Simulation summary

We ran r²SCAN on a (110)-oriented surface of C15 LaRh2 and found that its surface energy per unit area is 1.59 J/m^2.

We ran a learned potential on Ti2VPd [P4/mmm] (pair: Ti V) and found that its energy cost of the most favorable two-atom site exchange from a machine learning interatomic potential, in cells relaxed by that potential and not by DFT is 0.51 eV and its machine-learned potential energy difference, lowest competing ordering minus the given structure, in cells relaxed by that potential and not by DFT (smallest cells, or any size if clearly below that structure) is 149 meV atom⁻¹.

When NiRu3Ga4 [Pmmm] is calculated with r²SCAN, the net magnetization is 0.00 μ_B/atom.

We ran r²SCAN on NiCoS4 [P2_1/c] (temperature: 300) (remark: without scattering by electrons or spins; metallic, and in good metals electrons carry most of the heat; the lattice part leaves out scattering by electrons, so may be too high) and found that its LTC in the direction of easiest heat flow at room temperature from the phonon Boltzmann equation at the r2SCAN level is 11.88 W/m·K, its r2SCAN-BTE orientationally averaged lattice thermal conductivity at room temperature in the isotopically pure limit is 11.08 W/m·K, its aa component of the lattice thermal conductivity tensor at room temperature (BTE with r2SCAN force constants) is 11.88 W/m·K, its κ_lat,b (300 K, BTE, r2SCAN) is 10.46 W/m·K and its lattice thermal conductivity along [001] at room temperature obtained by solving the BTE with r2SCAN force constants is 10.08 W/m·K.